Simulation summary

[r2SCAN] AlGaCa (space group C2/m): bare intraband plasma frequency ħω_p = 3.32 eV, unscreened plasma energy (minimum over polarisation directions) = 2.69 eV, lowest bulk plasmon energy = 13.15 eV, solar-weighted absorptance of an optically thick sample = 43 %, visible light transmission (VLT) through a 10 nm film = 15 %, hyperbolic spectral bandwidth Δ(ħω) = 0.00 eV
[r2SCAN] AlZnCuSr (space group R3m): bare intraband plasma frequency ħω_p = 5.29 eV, unscreened plasma energy (minimum over polarisation directions) = 3.23 eV, lowest bulk plasmon energy = 11.18 eV, Q_LSP (−ε′/ε″) at 633 nm = 0.69, solar-weighted absorptance of an optically thick sample = 38 %, visible light transmission (VLT) through a 10 nm film = 42 %
[r2SCAN] Ga2CuPdSr (space group P4/nmm): bare intraband plasma frequency ħω_p = 5.10 eV, unscreened plasma energy (minimum over polarisation directions) = 4.22 eV, lowest bulk plasmon energy = 11.95 eV, Q_LSP (−ε′/ε″) at 633 nm = 1.2, solar-weighted absorptance of an optically thick sample = 29 %, visible light transmission (VLT) through a 10 nm film = 36 %
[r2SCAN] Zn2AuAg3 (space group C2/m): bare intraband plasma frequency ħω_p = 7.38 eV, unscreened plasma energy (minimum over polarisation directions) = 6.49 eV, Q_LSP (−ε′/ε″) at 633 nm = 2.4, solar-weighted absorptance of an optically thick sample = 16 %, visible light transmission (VLT) through a 10 nm film = 40 %, hyperbolic spectral bandwidth Δ(ħω) = 0.00 eV